{"compound": "CrTi3C3N", "space_group": "Cm", "system": "neutral vacancy on the C sublattice (site 1 of 3), 32-atom cell", "method": "PBEsol+DMFT", "maximum PM-phase persistent d-shell moment [μ_B]": 1.870, "largest instantaneous d-electron local moment [μ_B]": 2.499}
{"compound": "W2TiHf2N5", "space_group": "Imm2", "method": "PBEsol+DMFT", "maximum PM-phase persistent d-shell moment [μ_B]": 0.083, "largest instantaneous d-electron local moment [μ_B]": 1.445, "quasi-particle mass in units of the bare band mass": 1.040}
{"compound": "Co3CuS8", "space_group": "R-3", "method": "PBEsol+DMFT", "maximum PM-phase persistent d-shell moment [μ_B]": 0.429, "largest instantaneous d-electron local moment [μ_B]": 1.418}
{"compound": "YMnRuC2", "space_group": "I-4m2", "system": "neutral vacancy on the Mn sublattice, 25-atom cell", "method": "PBEsol+DMFT", "maximum PM-phase persistent d-shell moment [μ_B]": 0.159, "largest instantaneous d-electron local moment [μ_B]": 1.845}
{"compound": "Fe2Al", "space_group": "I4/mmm", "method": "PBEsol+DMFT", "maximum PM-phase persistent d-shell moment [μ_B]": 1.445, "largest instantaneous d-electron local moment [μ_B]": 2.165, "quasi-particle mass in units of the bare band mass": 3.695}
{"compound": "NiTa2F12", "space_group": "P-1", "system": "sheet, 2 layers", "method": "PBEsol+DMFT", "maximum PM-phase persistent d-shell moment [μ_B]": 1.927, "largest instantaneous d-electron local moment [μ_B]": 1.946}
{"compound": "FePt2Ni", "space_group": "P4/mmm", "system": "substitutional Cd on the Ni site, 12.5% Cd", "method": "PBEsol+DMFT", "maximum PM-phase persistent d-shell moment [μ_B]": 2.832, "largest instantaneous d-electron local moment [μ_B]": 2.983}
{"compound": "Mn2As2O7", "space_group": "C2/m", "system": "(110) surface, 15.7 Å film", "method": "PBEsol+DMFT", "remark": "not the ground state", "maximum PM-phase persistent d-shell moment [μ_B]": 4.876, "largest instantaneous d-electron local moment [μ_B]": 4.889}
{"compound": "Ca2CoMoO6", "space_group": "I4/m", "method": "PBEsol+DMFT", "maximum PM-phase persistent d-shell moment [μ_B]": 2.774, "largest instantaneous d-electron local moment [μ_B]": 2.826}
{"compound": "TiRhCu2", "space_group": "I4/mmm", "system": "(100) surface, 3.6 Å film", "method": "PBEsol+DMFT", "maximum PM-phase persistent d-shell moment [μ_B]": 0.231, "largest instantaneous d-electron local moment [μ_B]": 1.624, "quasi-particle mass in units of the bare band mass": 1.178}
{"compound": "YCuMnGe2", "space_group": "I-4m2", "method": "PBEsol+DMFT", "maximum PM-phase persistent d-shell moment [μ_B]": 3.115, "largest instantaneous d-electron local moment [μ_B]": 3.345}
{"compound": "LaNiRuAl2", "space_group": "P4/nmm", "method": "PBEsol+DMFT", "maximum PM-phase persistent d-shell moment [μ_B]": 0.081, "largest instantaneous d-electron local moment [μ_B]": 1.421, "quasi-particle mass in units of the bare band mass": 1.101}
{"compound": "K3Mn2O8", "space_group": "R-3m", "method": "PBEsol+DMFT", "maximum PM-phase persistent d-shell moment [μ_B]": 0.504, "largest instantaneous d-electron local moment [μ_B]": 1.808}
{"compound": "Ru3Co5", "space_group": "Pmm2", "method": "PBEsol+DMFT", "maximum PM-phase persistent d-shell moment [μ_B]": 0.843, "largest instantaneous d-electron local moment [μ_B]": 1.644, "quasi-particle mass in units of the bare band mass": 2.026}
{"compound": "FeIr4Al3", "space_group": "P4/mmm", "method": "PBEsol+DMFT", "maximum PM-phase persistent d-shell moment [μ_B]": 2.924, "largest instantaneous d-electron local moment [μ_B]": 3.055}
{"compound": "CsVI3", "space_group": "P63/mmc", "system": "(10-10)-oriented surface, 6.9 Å film", "method": "PBEsol+DMFT", "remark": "not the ground state", "maximum PM-phase persistent d-shell moment [μ_B]": 3.004, "largest instantaneous d-electron local moment [μ_B]": 3.088}
{"compound": "TaFeIr6", "space_group": "Pmma", "method": "PBEsol+DMFT", "remark": "not the ground state", "maximum PM-phase persistent d-shell moment [μ_B]": 2.184, "largest instantaneous d-electron local moment [μ_B]": 2.608}
{"compound": "TiMn4Sn", "space_group": "F-43m", "system": "neutral vacancy on the Ti sublattice, 24-atom cell", "method": "PBEsol+DMFT", "maximum PM-phase persistent d-shell moment [μ_B]": 1.055, "largest instantaneous d-electron local moment [μ_B]": 2.256}
{"compound": "RbCrC2O6", "space_group": "R-3", "method": "PBEsol+DMFT", "maximum PM-phase persistent d-shell moment [μ_B]": 2.949, "largest instantaneous d-electron local moment [μ_B]": 3.086}
{"compound": "CuMnZrS4", "space_group": "Imma", "method": "PBEsol+DMFT", "maximum PM-phase persistent d-shell moment [μ_B]": 3.935, "largest instantaneous d-electron local moment [μ_B]": 4.059}
{"compound": "open-framework Si (Si24)", "space_group": "Cmcm", "system": "V substituting for Si (site 2 of 3), 1 in 36", "method": "PBEsol+DMFT", "maximum PM-phase persistent d-shell moment [μ_B]": 3.000, "largest instantaneous d-electron local moment [μ_B]": 3.305}
{"compound": "vanadium monosulfide", "space_group": "Pnma", "system": "(110)-oriented surface, 4.1 Å film", "method": "PBEsol+DMFT", "maximum PM-phase persistent d-shell moment [μ_B]": 0.594, "largest instantaneous d-electron local moment [μ_B]": 1.963, "quasi-particle mass in units of the bare band mass": 1.574}
{"compound": "V4In2CN", "space_group": "P-3m1", "method": "PBEsol+DMFT", "maximum PM-phase persistent d-shell moment [μ_B]": 0.291, "largest instantaneous d-electron local moment [μ_B]": 1.873}
{"compound": "Mn2RuZnN", "space_group": "P4/mmm", "system": "substitutional In on the Zn site, 1 in 8", "method": "PBEsol+DMFT", "maximum PM-phase persistent d-shell moment [μ_B]": 2.397, "largest instantaneous d-electron local moment [μ_B]": 2.886}